Computed values

Task: estimate the DFT (PBEsol) result for the band of the bend of OH bonded to Si (mixed with the Si-O stretch of OH bonded to Si; 2 modes per cell) at the reacting site before the step O-SiMe3* + ZnEt2 → O-ZnEt* + SiMe3Et (earlier: SiMe3(NMe2) binds at O-H and loses NMe2 as HNMe2) on OH-terminated α-cristobalite SiO2(101) with 4.9 single Si-OH groups per nm² (1.6 nm² cell) (remark: such values missed their lab check in r2SCAN+rVV10).
Answer: intensity-weighted band centre (harmonic) 885 cm^-1